Computed values

## TiWSi (space group Pnma)
DFT-r2SCAN results
magnetic moment per atom: 0.00 μB/atom

## SrCo4O8 (space group R-3m, #166)
DFT-r2SCAN results
remark: the magnetic order is undecided
magnetic moment per atom: 0.15 μB/atom

## Al2BiP (space group I-42d, #122)
DFT-r2SCAN results
magnetic moment per atom: 0.00 μB/atom

## ordered Ga0.25Al0.75Sb (space group P-43m, #215)
r2SCAN+rVV10 results
magnetic moment per atom: 0.00 μB/atom

## NdNiGa (space group Pnma, #62)
DFT-r2SCAN results
remark: 4f moments left out
magnetic moment per atom: 0.00 μB/atom

## ZnAlAsSe (space group R3m)
r2SCANh results
magnetic moment per atom: 0.00 μB/atom

## KSi2BO6 (space group P212121, #19)
DFT-r2SCAN results
magnetic moment per atom: 0.00 μB/atom

## Sr5Pb3 (space group I4/mcm)
DFT-r2SCAN results
magnetic moment per atom: 0.00 μB/atom

## CaZnTi2O6 (space group R3, #146)
DFT-r2SCAN results
magnetic moment per atom: 0.00 μB/atom

## KLuGe2O6 (space group C2/c, #15)
DFT-r2SCAN results
magnetic moment per atom: 0.00 μB/atom

## VOBr (space group Pmmn, #59)
r2SCAN+rVV10 results
magnetic moment per atom: 0.00 μB/atom

## Ca2HgZn2Se5 (space group I-4m2)
r2SCAN+rVV10 results
magnetic moment per atom: 0.00 μB/atom

## CeNiIn (space group P-62m, #189)
DFT-r2SCAN results
remark: the magnetic order is undecided
magnetic moment per atom: 0.22 μB/atom

## CuNiMnO4 (space group Imma, #74)
r2SCAN+U results
remark: the magnetic order is undecided
magnetic moment per atom: 0.00 μB/atom

## Hf5Te (space group C2/m, #12)
DFT-r2SCAN results
magnetic moment per atom: 0.00 μB/atom

## AcCuGa6 (space group P4/mmm)
DFT-r2SCAN results
magnetic moment per atom: 0.00 μB/atom

## Ti3Sn2O10 (space group Cmm2, #35)
r2SCAN+rVV10 results
magnetic moment per atom: 0.00 μB/atom

## Co4ZnSi3 (space group R3, #146)
DFT-r2SCAN results
magnetic moment per atom: 0.27 μB/atom

## BaRhBi (space group Pnma, #62)
DFT-r2SCAN results
magnetic moment per atom: 0.00 μB/atom

## TlHfF5 (space group P21/c)
DFT-r2SCAN results
magnetic moment per atom: 0.00 μB/atom

## ScPt2Si (space group Cmcm)
r2SCAN+rVV10 results
magnetic moment per atom: 0.00 μB/atom

## clinopyroxene NaScGe2O6
DFT-r2SCAN results
magnetic moment per atom: 0.00 μB/atom

## ScGaO3 (space group P63cm, #185)
DFT-HSE06 results
magnetic moment per atom: 0.00 μB/atom

## CeCuAl (space group P-62m, #189)
DFT-r2SCAN results
magnetic moment per atom: 0.35 μB/atom

## Hg2SiO4 (space group Pbcn, #60)
r2SCAN+D4 results
magnetic moment per atom: 0.00 μB/atom

## Ba3ZnIr2O9 (space group P63/mmc)
DFT-r2SCAN results
magnetic moment per atom: 0.00 μB/atom

## Pb15BiTe16 (space group Im-3m, #229)
HSEsol results
magnetic moment per atom: 0.00 μB/atom

## Ba6Zn2Ga (space group I4/mmm)
r2SCAN+rVV10 results
remark: the magnetic order is undecided
magnetic moment per atom: 0.02 μB/atom

## ordered Zr0.25Ti0.75 (space group P63/mmc, #194)
DFT-r2SCAN results
magnetic moment per atom: 0.00 μB/atom

## Ta2Te3 (space group C2/m, #12)
r2SCAN+D3 results
magnetic moment per atom: 0.00 μB/atom

## HfTe2 (space group P-3m1, #164)
vdW-DF-cx results
magnetic moment per atom: 0.00 μB/atom

## ordered Cd0.25Zn0.75S (space group P-43m, #215)
DFT-r2SCAN results
magnetic moment per atom: 0.00 μB/atom